Relaxed structures from a DFT study of interstitial Co at the 30° Shockley partial in Ge (Fd-3m)

They can include metastable forms and reference structures, such as a clean host or a free molecule. Learned potentials proposed many of the starting structures, and made any amorphous part.

The defect in the dipole's cell (CoGe576, net moment 1 μB), relaxed in r2SCAN:
577
Lattice="21.4749 -19.7064 0.976 20.3655 19.7064 -0.8394 0 0 16.0607" pbc="T T T"
Ge 12.513 9.426 -0.337
Ge 28.773 10.25 -0.283
Ge 17.224 6.145 -0.163
Ge 26.495 6.962 -0.187
Ge 19.525 9.417 -0.152
Ge 26.472 9.412 -0.198
Ge 14.851 10.243 -0.22
Ge 14.874 12.717 -0.201
Ge 17.279 3.686 -0.093
Ge 24.245 3.683 -0.075
Ge 24.189 6.139 -0.134
Ge 19.546 6.958 -0.134
Ge 21.845 10.234 -0.148
Ge 21.853 12.693 -0.119
Ge 17.217 13.518 -0.13
Ge 24.168 13.513 -0.146
Ge 17.28 15.98 -0.053
Ge 24.207 15.971 -0.08
Ge 21.942 2.86 -0.049
Ge 19.62 16.809 -0.028
Ge 19.75 -0.416 0.088
Ge 15.2 0.405 0.075
Ge 22.051 0.404 0.066
Ge 12.935 -0.43 0.154
Ge 12.97 -2.902 0.287
Ge 26.881 -2.868 0.277
Ge 29.327 -6.95 0.431
Ge 10.748 -6.304 0.459
Ge 31.662 -6.09 0.532
Ge 10.741 -3.897 0.458
Ge 31.661 -3.595 0.476
Ge 8.41 -7.024 0.581
Ge 6.143 -2.893 0.698
Ge 34.035 -2.824 0.87
Ge 6.21 -0.408 0.873
Ge 3.956 0.431 0.97
Ge 41.299 -0.425 1.104
Ge 39.011 0.415 1.161
Ge 4.234 2.889 1.2
Ge 34.303 -0.377 1.344
Ge 6.603 3.69 1.28
Ge 6.649 6.157 1.369
Ge 34.557 3.75 1.484
Ge 34.581 6.193 1.536
Ge 8.998 6.942 1.581
Ge 11.347 10.272 1.643
Ge 32.241 3.002 1.697
Ge 13.711 6.138 1.747
Ge 29.947 7.03 1.69
Ge 29.937 9.463 1.704
Ge 9.602 -0.653 1.793
Ge 11.435 2.811 1.754
Ge 13.755 3.672 1.833
Ge 27.661 6.158 1.814
Ge 16.04 6.961 1.826
Ge 16.027 9.426 1.802
Ge 25.313 10.228 1.819
Ge 25.313 12.678 1.843
Ge 18.457 2.863 1.94
Ge 25.413 2.868 1.938
Ge 20.77 3.68 1.946
Ge 27.707 3.703 1.869
Ge 20.712 6.138 1.884
Ge 23.025 6.955 1.873
Ge 23.001 9.41 1.857
Ge 18.358 10.237 1.851
Ge 18.375 12.699 1.881
Ge 20.701 13.518 1.897
Ge 30.094 -0.389 2.038
Ge 20.756 15.977 1.972
Ge 23.078 16.807 1.952
Ge 16.288 -0.419 2.135
Ge 23.231 -0.418 2.081
Ge 11.751 0.384 2.134
Ge 18.587 0.408 2.094
Ge 25.52 0.411 2.054
Ge 18.762 -16.819 2.189
Ge 21.084 -15.988 2.167
Ge 21.138 -13.528 2.247
Ge 21.066 -3.692 2.215
Ge 16.422 -2.876 2.228
Ge 23.377 -2.873 2.222
Ge 16.521 -12.694 2.304
Ge 23.464 -12.709 2.264
Ge 16.524 -10.242 2.333
Ge 23.481 -10.247 2.298
Ge 18.835 -9.423 2.294
Ge 25.809 -9.432 2.346
Ge 18.812 -6.967 2.282
Ge 25.798 -6.968 2.327
Ge 14.173 -6.166 2.348
Ge 21.124 -6.149 2.273
Ge 14.129 -3.711 2.293
Ge 28.083 -3.679 2.328
Ge 28.126 -6.145 2.41
Ge 9.583 -3.01 2.432
Ge 30.403 -2.818 2.411
Ge 32.258 0.641 2.365
Ge 30.493 -10.278 2.513
Ge 11.895 -9.462 2.458
Ge 11.882 -7.023 2.48
Ge 32.842 -6.947 2.574
Ge 7.255 -6.216 2.608
Ge 7.277 -3.777 2.652
Ge 35.191 -6.159 2.777
Ge 7.581 0.376 2.8
Ge 35.236 -3.69 2.86
Ge 37.609 -2.896 2.94
Ge 2.843 -0.426 2.968
Ge 0.562 0.418 3.027
Ge 37.911 -0.439 3.169
Ge 35.655 0.393 3.282
Ge 7.801 2.825 3.27
Ge 35.697 2.879 3.445
Ge 10.176 6.082 3.625
Ge 33.43 7.005 3.565
Ge 10.172 3.585 3.687
Ge 31.103 3.88 3.687
Ge 31.091 6.288 3.695
Ge 12.511 6.94 3.727
Ge 12.514 9.424 3.68
Ge 28.783 10.25 3.738
Ge 26.501 6.97 3.829
Ge 26.475 9.422 3.818
Ge 14.852 10.24 3.798
Ge 14.874 12.711 3.822
Ge 14.949 2.855 3.886
Ge 28.87 2.892 3.874
Ge 17.271 3.68 3.926
Ge 24.249 3.686 3.941
Ge 17.217 6.142 3.853
Ge 24.195 6.142 3.881
Ge 19.54 6.956 3.882
Ge 19.523 9.417 3.863
Ge 21.844 10.235 3.868
Ge 21.858 12.696 3.895
Ge 17.215 13.517 3.891
Ge 24.178 13.515 3.868
Ge 24.227 15.975 3.932
Ge 28.916 0.421 4.022
Ge 21.947 2.863 3.966
Ge 17.272 15.979 3.974
Ge 19.61 16.807 3.994
Ge 19.784 -0.414 4.098
Ge 26.646 -0.41 4.096
Ge 15.077 0.402 4.125
Ge 22.077 0.408 4.08
Ge 22.223 -16.816 4.168
Ge 17.632 -15.982 4.22
Ge 24.561 -15.985 4.192
Ge 17.594 -3.696 4.236
Ge 19.895 -2.87 4.211
Ge 12.769 -0.454 4.233
Ge 17.671 -13.525 4.293
Ge 24.621 -13.524 4.275
Ge 19.986 -12.703 4.265
Ge 26.96 -12.713 4.342
Ge 19.994 -10.244 4.298
Ge 22.314 -9.426 4.302
Ge 15.345 -6.975 4.343
Ge 22.294 -6.967 4.289
Ge 17.65 -6.151 4.291
Ge 24.615 -6.153 4.319
Ge 24.561 -3.694 4.253
Ge 12.973 -2.903 4.31
Ge 26.876 -2.861 4.296
Ge 13.068 -10.269 4.432
Ge 26.987 -10.243 4.368
Ge 15.367 -9.426 4.35
Ge 29.335 -6.945 4.444
Ge 29.326 -9.429 4.491
Ge 10.7 -6.172 4.484
Ge 31.674 -6.09 4.542
Ge 10.684 -3.71 4.491
Ge 31.686 -3.596 4.482
Ge 8.403 -7.013 4.603
Ge 6.187 -2.926 4.706
Ge 6.404 -0.458 4.821
Ge 34.079 -2.85 4.869
Ge 4.102 0.409 4.938
Ge 32.309 0.642 4.933
Ge 41.254 -0.428 5.159
Ge 38.977 0.415 5.229
Ge 4.256 2.878 5.205
Ge 34.455 -0.417 5.25
Ge 6.617 3.681 5.275
Ge 6.658 6.151 5.373
Ge 34.588 3.773 5.474
Ge 34.593 6.21 5.548
Ge 32.29 2.995 5.598
Ge 9.002 6.941 5.591
Ge 29.951 7.024 5.738
Ge 29.94 9.458 5.735
Ge 11.346 10.274 5.657
Ge 11.403 2.793 5.784
Ge 13.7 6.126 5.768
Ge 27.66 6.159 5.831
Ge 16.032 6.951 5.845
Ge 16.025 9.418 5.819
Ge 25.311 10.225 5.837
Ge 13.737 3.653 5.854
Ge 27.705 3.705 5.878
Ge 20.714 6.139 5.898
Ge 23.026 6.955 5.887
Ge 23 9.41 5.873
Ge 18.356 10.232 5.867
Ge 18.378 12.695 5.896
Ge 25.307 12.675 5.865
Ge 20.705 13.516 5.911
Ge 30.272 -0.357 5.952
Ge 18.461 2.865 5.954
Ge 25.413 2.869 5.956
Ge 20.772 3.682 5.96
Ge 20.762 15.977 5.983
Ge 23.088 16.809 5.96
Ge 16.324 -0.42 6.105
Ge 23.225 -0.417 6.115
Ge 18.613 0.41 6.083
Ge 25.514 0.413 6.096
Ge 18.759 -16.816 6.212
Ge 21.082 -15.982 6.19
Ge 21.067 -3.69 6.232
Ge 16.427 -2.877 6.235
Ge 23.378 -2.872 6.239
Ge 21.136 -13.523 6.266
Ge 16.532 -12.686 6.315
Ge 23.462 -12.7 6.282
Ge 16.528 -10.236 6.348
Ge 23.483 -10.238 6.314
Ge 18.838 -9.419 6.311
Ge 18.812 -6.964 6.302
Ge 25.809 -6.957 6.341
Ge 21.124 -6.147 6.29
Ge 14.135 -3.714 6.314
Ge 28.108 -3.657 6.337
Ge 11.577 0.357 6.258
Ge 11.897 -9.465 6.443
Ge 25.814 -9.423 6.363
Ge 11.887 -7.028 6.442
Ge 14.179 -6.169 6.356
Ge 28.141 -6.129 6.42
Ge 30.442 -2.796 6.41
Ge 30.494 -10.279 6.527
Ge 32.838 -6.946 6.593
Ge 7.247 -6.222 6.636
Ge 9.55 -2.999 6.582
Ge 7.255 -3.785 6.705
Ge 35.186 -6.163 6.799
Ge 35.231 -3.696 6.889
Ge 2.905 -0.423 6.932
Ge 7.396 0.415 6.923
Ge 37.592 -2.888 6.963
Ge 0.619 0.417 7.006
Ge 37.784 -0.419 7.212
Ge 9.532 -0.647 7.256
Ge 35.498 0.442 7.318
Ge 7.765 2.848 7.304
Ge 35.665 2.911 7.467
Ge 10.166 6.087 7.644
Ge 33.433 7.012 7.579
Ge 10.154 3.593 7.708
Ge 31.161 3.72 7.676
Ge 31.135 6.174 7.694
Ge 12.504 6.942 7.744
Ge 12.512 9.426 7.695
Ge 26.497 6.962 7.845
Ge 26.472 9.412 7.833
Ge 14.852 10.238 7.814
Ge 28.775 10.246 7.755
Ge 14.876 12.709 7.838
Ge 14.963 2.854 7.898
Ge 28.877 2.893 7.875
Ge 17.278 3.687 7.94
Ge 17.222 6.147 7.869
Ge 24.19 6.139 7.898
Ge 19.545 6.959 7.898
Ge 19.524 9.418 7.88
Ge 21.844 10.234 7.884
Ge 21.852 12.694 7.913
Ge 17.216 13.518 7.902
Ge 24.167 13.514 7.886
Ge 29.075 0.444 7.973
Ge 21.943 2.86 7.981
Ge 24.245 3.684 7.955
Ge 17.278 15.981 7.984
Ge 24.206 15.971 7.953
Ge 19.619 16.809 8.004
Ge 19.753 -0.415 8.125
Ge 26.768 -0.404 8.072
Ge 15.198 0.405 8.108
Ge 22.055 0.404 8.106
Ge 22.235 -16.816 8.178
Ge 17.619 -15.984 8.24
Ge 24.573 -15.987 8.197
Ge 19.891 -2.871 8.227
Ge 12.934 -0.43 8.186
Ge 17.665 -13.524 8.311
Ge 24.627 -13.526 8.283
Ge 19.982 -12.703 8.283
Ge 19.996 -10.243 8.314
Ge 22.316 -9.423 8.318
Ge 22.301 -6.963 8.303
Ge 17.641 -6.149 8.308
Ge 24.624 -6.146 8.332
Ge 17.588 -3.692 8.253
Ge 24.574 -3.685 8.264
Ge 12.97 -2.902 8.319
Ge 26.896 -2.858 8.306
Ge 26.967 -12.72 8.351
Ge 13.052 -10.248 8.448
Ge 26.989 -10.247 8.381
Ge 15.362 -9.429 8.367
Ge 15.335 -6.978 8.361
Ge 29.326 -9.429 8.504
Ge 29.332 -6.944 8.459
Ge 10.748 -6.305 8.491
Ge 10.741 -3.898 8.489
Ge 31.676 -3.587 8.504
Ge 8.411 -7.027 8.616
Ge 31.667 -6.084 8.56
Ge 6.142 -2.892 8.731
Ge 34.057 -2.835 8.887
Ge 6.209 -0.407 8.905
Ge 3.954 0.431 9.002
Ge 41.295 -0.424 9.139
Ge 39.008 0.413 9.204
Ge 4.234 2.889 9.232
Ge 34.316 -0.39 9.291
Ge 6.602 3.69 9.311
Ge 6.648 6.157 9.399
Ge 34.562 3.769 9.513
Ge 34.587 6.205 9.566
Ge 8.997 6.943 9.611
Ge 32.27 2.961 9.694
Ge 29.969 6.993 9.719
Ge 29.947 9.436 9.733
Ge 11.344 10.275 9.673
Ge 9.601 -0.653 9.824
Ge 11.434 2.811 9.784
Ge 13.71 6.139 9.778
Ge 27.669 6.152 9.84
Ge 16.026 9.426 9.837
Ge 13.754 3.672 9.864
Ge 27.714 3.699 9.891
Ge 20.713 6.137 9.915
Ge 16.039 6.961 9.859
Ge 23.026 6.955 9.905
Ge 23.002 9.41 9.888
Ge 18.356 10.237 9.883
Ge 25.314 10.226 9.85
Ge 18.373 12.699 9.913
Ge 25.313 12.677 9.874
Ge 20.699 13.518 9.929
Ge 30.193 -0.364 10.037
Ge 18.458 2.863 9.971
Ge 25.422 2.865 9.962
Ge 20.771 3.68 9.977
Ge 20.754 15.978 10.004
Ge 23.076 16.808 9.983
Ge 23.27 -0.415 10.106
Ge 18.587 0.407 10.126
Ge 25.577 0.41 10.073
Ge 18.761 -16.818 10.223
Ge 21.084 -15.987 10.2
Ge 21.072 -3.688 10.244
Ge 23.386 -2.871 10.25
Ge 16.287 -0.42 10.167
Ge 11.749 0.384 10.166
Ge 21.138 -13.527 10.279
Ge 16.527 -12.688 10.335
Ge 23.464 -12.707 10.295
Ge 23.482 -10.244 10.328
Ge 18.838 -9.419 10.324
Ge 18.816 -6.964 10.312
Ge 21.129 -6.145 10.302
Ge 14.129 -3.713 10.324
Ge 16.422 -2.877 10.259
Ge 16.527 -10.238 10.364
Ge 25.811 -9.429 10.376
Ge 25.803 -6.964 10.356
Ge 14.173 -6.168 10.379
Ge 28.131 -6.139 10.438
Ge 28.101 -3.671 10.354
Ge 30.42 -2.803 10.439
Ge 32.376 0.633 10.357
Ge 30.492 -10.277 10.543
Ge 11.897 -9.465 10.489
Ge 11.882 -7.026 10.511
Ge 9.583 -3.01 10.463
Ge 32.837 -6.943 10.608
Ge 7.255 -6.216 10.64
Ge 7.277 -3.777 10.683
Ge 35.187 -6.157 10.81
Ge 7.581 0.377 10.831
Ge 35.228 -3.689 10.897
Ge 37.6 -2.892 10.973
Ge 2.841 -0.426 11.001
Ge 0.559 0.417 11.06
Ge 37.877 -0.433 11.206
Ge 35.61 0.405 11.278
Ge 7.801 2.825 11.3
Ge 35.679 2.885 11.476
Ge 33.431 6.998 11.598
Ge 10.172 3.586 11.717
Ge 31.117 3.813 11.697
Ge 10.175 6.083 11.655
Ge 31.108 6.237 11.734
Ge 12.512 9.427 11.71
Ge 12.509 6.942 11.757
Ge 26.479 9.416 11.846
Ge 14.849 10.246 11.831
Ge 28.788 10.239 11.762
Ge 14.949 2.855 11.916
Ge 28.866 2.895 11.902
Ge 17.217 6.141 11.884
Ge 24.2 6.139 11.909
Ge 19.54 6.956 11.913
Ge 26.507 6.964 11.857
Ge 19.523 9.417 11.893
Ge 21.844 10.235 11.898
Ge 14.868 12.72 11.857
Ge 21.858 12.695 11.925
Ge 17.211 13.518 11.922
Ge 24.178 13.515 11.897
Ge 28.998 0.435 12.034
Ge 21.952 2.862 11.994
Ge 17.271 3.68 11.956
Ge 24.257 3.682 11.967
Ge 17.266 15.979 12.003
Ge 24.227 15.975 11.961
Ge 19.605 16.808 12.024
Ge 19.795 -0.414 12.123
Ge 26.707 -0.408 12.128
Ge 22.094 0.406 12.101
Ge 22.22 -16.817 12.2
Ge 24.559 -15.986 12.223
Ge 19.898 -2.871 12.239
Ge 15.075 0.402 12.155
Ge 17.619 -15.985 12.251
Ge 17.668 -13.527 12.326
Ge 24.619 -13.525 12.306
Ge 19.983 -12.704 12.296
Ge 19.994 -10.244 12.329
Ge 22.314 -9.425 12.332
Ge 22.296 -6.965 12.319
Ge 17.651 -6.153 12.321
Ge 24.619 -6.151 12.348
Ge 17.595 -3.697 12.266
Ge 24.568 -3.69 12.281
Ge 12.972 -2.904 12.34
Ge 26.888 -2.863 12.323
Ge 12.768 -0.455 12.263
Ge 26.959 -12.714 12.372
Ge 26.984 -10.245 12.398
Ge 15.366 -9.429 12.382
Ge 15.345 -6.977 12.374
Ge 13.067 -10.274 12.465
Ge 29.323 -9.432 12.521
Ge 29.329 -6.95 12.474
Ge 10.701 -6.175 12.515
Ge 10.684 -3.711 12.521
Ge 31.677 -3.594 12.519
Ge 8.406 -7.021 12.629
Ge 31.661 -6.086 12.574
Ge 6.186 -2.924 12.736
Co 32.074 0.525 12.745
Ge 34.053 -2.817 12.886
Ge 6.404 -0.457 12.851
Ge 4.103 0.409 12.968
Ge 41.245 -0.427 13.189
Ge 34.246 -0.349 13.192
Ge 4.256 2.879 13.235
Ge 38.963 0.413 13.258
Ge 6.617 3.681 13.306
Ge 6.657 6.152 13.404
Ge 34.544 3.744 13.511
Ge 32.26 2.881 13.64
Ge 34.58 6.186 13.583
Ge 9.002 6.942 13.621
Ge 11.345 10.277 13.688
Ge 11.403 2.794 13.814
Ge 13.7 6.127 13.797
Ge 29.957 7.011 13.763
Ge 16.024 9.42 13.848
Ge 29.942 9.449 13.761
Ge 13.736 3.654 13.884
Ge 27.708 3.7 13.915
Ge 20.715 6.138 13.926
Ge 27.663 6.154 13.863
Ge 16.032 6.952 13.875
Ge 23.028 6.953 13.915
Ge 23.001 9.408 13.901
Ge 18.356 10.232 13.897
Ge 25.313 10.223 13.864
Ge 18.377 12.695 13.924
Ge 25.308 12.673 13.894
Ge 20.704 13.517 13.94
Ge 18.463 2.864 13.982
Ge 25.415 2.866 13.987
Ge 20.775 3.68 13.988
Ge 20.762 15.977 14.011
Ge 23.087 16.809 13.989
Ge 16.325 -0.421 14.132
Ge 23.234 -0.418 14.138
Ge 30.213 -0.379 14.078
Ge 18.615 0.408 14.107
Ge 25.529 0.41 14.115
Ge 18.749 -16.819 14.242
Ge 21.073 -15.986 14.221
Ge 21.132 -13.527 14.297
Ge 16.52 -12.697 14.349
Ge 23.457 -12.705 14.313
Ge 23.478 -10.244 14.344
Ge 18.834 -9.424 14.342
Ge 18.811 -6.968 14.332
Ge 21.124 -6.149 14.32
Ge 14.135 -3.715 14.344
Ge 21.067 -3.691 14.261
Ge 16.427 -2.878 14.264
Ge 23.379 -2.874 14.267
Ge 11.576 0.358 14.287
Ge 16.523 -10.244 14.38
Ge 25.808 -9.431 14.394
Ge 25.799 -6.967 14.373
Ge 14.179 -6.17 14.386
Ge 28.09 -3.681 14.37
Ge 11.897 -9.469 14.475
Ge 11.886 -7.031 14.473
Ge 28.128 -6.147 14.453
Ge 30.41 -2.818 14.451
Ge 30.493 -10.277 14.557
Ge 32.833 -6.941 14.621
Ge 9.55 -3 14.612
Ge 7.248 -6.223 14.661
Ge 7.255 -3.786 14.732
Ge 35.176 -6.138 14.828
Ge 35.212 -3.659 14.912
Ge 37.586 -2.887 14.992
Ge 2.906 -0.423 14.961
Ge 0.619 0.417 15.033
Ge 7.397 0.415 14.953
Ge 32.435 0.66 14.973
Ge 37.769 -0.422 15.239
Ge 9.532 -0.647 15.286
Ge 35.452 0.411 15.327
Ge 7.766 2.848 15.334
Ge 35.646 2.885 15.498
Ge 33.426 7.008 15.612
Ge 10.155 3.593 15.738
Ge 31.15 3.751 15.701
Ge 10.167 6.087 15.675
Ge 31.119 6.197 15.748
Ge 12.505 6.942 15.773
Ge 14.964 2.854 15.927
Ge 28.874 2.894 15.922
Ge 28.989 0.434 16.041
Ge 26.704 -0.415 16.134
Ge 22.234 -16.817 16.206
Ge 24.572 -15.988 16.227
Ge 17.602 -15.993 16.27
Ge 17.658 -13.533 16.342
Ge 24.626 -13.527 16.313
Ge 19.976 -12.709 16.313
Ge 19.992 -10.248 16.344
Ge 22.311 -9.428 16.349
Ge 22.295 -6.968 16.335
Ge 17.64 -6.15 16.338
Ge 17.587 -3.693 16.283
Ge 24.562 -3.693 16.297
Ge 19.891 -2.872 16.256
Ge 26.966 -12.722 16.382
Ge 26.987 -10.25 16.412
Ge 15.36 -9.431 16.398
Ge 15.335 -6.979 16.392
Ge 24.617 -6.153 16.363
Ge 13.051 -10.251 16.48
Ge 29.324 -9.433 16.536
